First-principles data

- amorphous SiO2 with 4.1 OH per nm², reaction O-H* + Hf(MeCp)2Me2 → O-Hf(MeCp)2Me* + CH4 (Hf(MeCp)2Me2 = dimethylbis(methylcyclopentadienyl)hafnium) at a full inhibitor layer of acetic acid (bound by AcOH + OH* → C2H3O2* + H2O; 3.4 per nm²), less one molecule per cell,, 1.45 nm² cell, gas at 10 Pa: transition-state theory on r2SCAN+rVV10 (remark: not checked against measurements; an unconfirmed saddle; one patch of a glass that a learned potential made; the separated products may be too high; the slab has a lower form; with estimated vibrations) log10 of the net rate per site in s⁻¹, ignoring competing reactions (150 °C) -2.6, log10 of the net rate per site in s⁻¹, ignoring competing reactions (250 °C) -2.7, log10 of the net rate per site in s⁻¹, ignoring competing reactions (350 °C) -2.8